With HSE06, we obtain for AlGa5P4As2 [P3m1] (ε_[11-20] = -2%, uniaxial) an atomic volume of 21.3 Å^3/atom.